{"formula": "XeBr2 (xenon(II) bromide)", "sg": "P4/m", "xc": "r2SCAN+rVV10", "mass per unit volume [g/cm3]": 3.64, "cohesive energy E_c [eV/atom]": 1.02}
{"formula": "FeVO3", "sg": "Pna21", "xc": "r2SCAN+U", "mass per unit volume [g/cm3]": 4.81, "energy relative to competing phases [meV atom⁻¹]": 29}
{"formula": "ScAlTiO5", "sg": "P-1", "xc": "r2SCAN", "mass per unit volume [g/cm3]": 3.99, "energy relative to competing phases [meV atom⁻¹]": 61, "cohesive energy E_c [eV/atom]": 6.74}
{"formula": "Zn3HfPN5", "sg": "Pmmn", "xc": "r2SCAN+rVV10", "mass per unit volume [g/cm3]": 6.60, "energy relative to competing phases [meV atom⁻¹]": 317, "cohesive energy E_c [eV/atom]": 4.46, "DOS(E_F) [per eV per atom]": 0.06}
{"formula": "HfCrP", "sg": "Pnma", "xc": "r2SCAN", "mass per unit volume [g/cm3]": 9.75, "energy relative to competing phases [meV atom⁻¹]": 11, "cohesive energy E_c [eV/atom]": 5.36, "DOS(E_F) [per eV per atom]": 0.25}
{"formula": "NaLaMgWO6", "sg": "P21", "xc": "r2SCAN", "mass per unit volume [g/cm3]": 6.44, "cohesive energy E_c [eV/atom]": 6.09}
{"formula": "Bi2Mg8Te5", "sg": "C2", "xc": "r2SCAN+rVV10", "mass per unit volume [g/cm3]": 4.23, "energy relative to competing phases [meV atom⁻¹]": 42, "cohesive energy E_c [eV/atom]": 2.89}
{"formula": "MnSi2", "sg": "C2/m", "experiment": "MnSi2 (phase not stated): density = 5.24 g/cm³ (286 K)", "xc": "r2SCAN", "mass per unit volume [g/cm3]": 4.93, "cohesive energy E_c [eV/atom]": 4.31, "DOS(E_F) [per eV per atom]": 0.115}
{"formula": "Cu8In6RhSnO16", "sg": "R-3m", "xc": "r2SCAN", "mass per unit volume [g/cm3]": 6.43, "cohesive energy E_c [eV/atom]": 4.34, "DOS(E_F) [per eV per atom]": 0.044}
{"formula": "Zr3O2", "sg": "Amm2", "case": "no spin", "xc": "r2SCAN", "mass per unit volume [g/cm3]": 6.71, "cohesive energy E_c [eV/atom]": 6.87, "DOS(E_F) [per eV per atom]": 0.171}
{"formula": "BeWO3", "sg": "P21/c", "xc": "r2SCAN", "mass per unit volume [g/cm3]": 8.57, "energy relative to competing phases [meV atom⁻¹]": 68, "cohesive energy E_c [eV/atom]": 6.44}
{"formula": "SnWO5", "sg": "P21/c", "xc": "r2SCAN+rVV10", "mass per unit volume [g/cm3]": 7.75, "energy relative to competing phases [meV atom⁻¹]": 45, "cohesive energy E_c [eV/atom]": 5.85}
{"formula": "Cs3Tl2Sn4", "sg": "Immm", "xc": "r2SCAN", "mass per unit volume [g/cm3]": 5.48, "energy relative to competing phases [meV atom⁻¹]": 46, "cohesive energy E_c [eV/atom]": 2.37}
{"formula": "MgVO2", "sg": "I41/amd", "xc": "r2SCAN", "mass per unit volume [g/cm3]": 4.63, "energy relative to competing phases [meV atom⁻¹]": 32, "cohesive energy E_c [eV/atom]": 5.60}
{"formula": "Zn4As2Se", "sg": "R3m", "xc": "r2SCAN+rVV10", "mass per unit volume [g/cm3]": 5.61, "energy relative to competing phases [meV atom⁻¹]": 42, "cohesive energy E_c [eV/atom]": 2.56, "DOS(E_F) [per eV per atom]": 0.04}
{"formula": "CsFeO2", "sg": "I-42d", "xc": "r2SCAN+U", "mass per unit volume [g/cm3]": 4.94}
{"formula": "Sc2Ag3Sb3", "sg": "P4mm", "xc": "r2SCAN+rVV10", "mass per unit volume [g/cm3]": 7.14, "energy relative to competing phases [meV atom⁻¹]": 26, "cohesive energy E_c [eV/atom]": 3.83, "DOS(E_F) [per eV per atom]": 0.21}
{"formula": "NbAsS5", "sg": "R3m", "xc": "r2SCAN+rVV10", "mass per unit volume [g/cm3]": 3.81, "energy relative to competing phases [meV atom⁻¹]": 269, "cohesive energy E_c [eV/atom]": 3.95, "DOS(E_F) [per eV per atom]": 0.64}
{"formula": "MgSi2Se5", "sg": "C2/c", "xc": "r2SCAN+rVV10", "mass per unit volume [g/cm3]": 3.85, "energy relative to competing phases [meV atom⁻¹]": 45, "cohesive energy E_c [eV/atom]": 3.83}
{"formula": "Li5PS4Cl2", "sg": "Amm2", "xc": "r2SCAN", "mass per unit volume [g/cm3]": 1.97, "energy relative to competing phases [meV atom⁻¹]": 19, "cohesive energy E_c [eV/atom]": 3.54}
{"formula": "MnFeO2(OH)", "sg": "Pna21", "xc": "r2SCAN+U+rVV10", "mass per unit volume [g/cm3]": 4.43, "energy relative to competing phases [meV atom⁻¹]": 66}
{"formula": "PdScTe3", "sg": "R-3m", "xc": "r2SCAN+rVV10", "mass per unit volume [g/cm3]": 6.64, "energy relative to competing phases [meV atom⁻¹]": 34, "cohesive energy E_c [eV/atom]": 4.10, "DOS(E_F) [per eV per atom]": 0.25}
{"formula": "SrTiO2", "sg": "P4/nmm", "xc": "r2SCAN+U", "mass per unit volume [g/cm3]": 4.74, "energy relative to competing phases [meV atom⁻¹]": 83, "DOS(E_F) [per eV per atom]": 0.10}
{"formula": "YGaO2", "sg": "R-3m", "xc": "r2SCAN+rVV10", "mass per unit volume [g/cm3]": 5.18, "energy relative to competing phases [meV atom⁻¹]": 125, "cohesive energy E_c [eV/atom]": 6.07, "DOS(E_F) [per eV per atom]": 0.08}
{"formula": "Au2Ga2SiO4", "sg": "P1", "xc": "r2SCAN", "mass per unit volume [g/cm3]": 8.10, "energy relative to competing phases [meV atom⁻¹]": 67, "cohesive energy E_c [eV/atom]": 4.92, "DOS(E_F) [per eV per atom]": 0.08}
{"formula": "RhV2O5", "sg": "P1", "xc": "r2SCAN+U", "mass per unit volume [g/cm3]": 5.67}
{"formula": "Sn2Se3 (tin sesquiselenide)", "sg": "R-3m", "xc": "rev-vdW-DF2", "mass per unit volume [g/cm3]": 6.04, "energy relative to competing phases [meV atom⁻¹]": 1, "DOS(E_F) [per eV per atom]": 0.40}
{"formula": "Na2W4O13 (sodium tetratungstate)", "sg": "P-1", "xc": "r2SCAN", "mass per unit volume [g/cm3]": 6.80, "energy relative to competing phases [meV atom⁻¹]": 73, "cohesive energy E_c [eV/atom]": 5.98}
{"formula": "CrB-type scandium monosilicide", "experiment": "density = 3.36 g/cm³ (CrB type)", "xc": "r2SCAN", "mass per unit volume [g/cm3]": 3.35, "energy relative to competing phases [meV atom⁻¹]": -78, "cohesive energy E_c [eV/atom]": 5.22, "DOS(E_F) [per eV per atom]": 0.49}
{"formula": "La2Mg3Ge3", "sg": "P2/m", "xc": "r2SCAN", "mass per unit volume [g/cm3]": 4.67, "energy relative to competing phases [meV atom⁻¹]": 16, "cohesive energy E_c [eV/atom]": 3.77, "DOS(E_F) [per eV per atom]": 0.17}
{"formula": "Ti4O3N2", "sg": "C2/m", "xc": "r2SCAN", "mass per unit volume [g/cm3]": 4.89, "energy relative to competing phases [meV atom⁻¹]": 12, "cohesive energy E_c [eV/atom]": 6.70, "DOS(E_F) [per eV per atom]": 0.31}
{"formula": "Nd3Tb3CrBiTe", "sg": "P-6", "xc": "PBEsol", "mass per unit volume [g/cm3]": 8.48, "energy relative to competing phases [meV atom⁻¹]": 114, "DOS(E_F) [per eV per atom]": 0.99}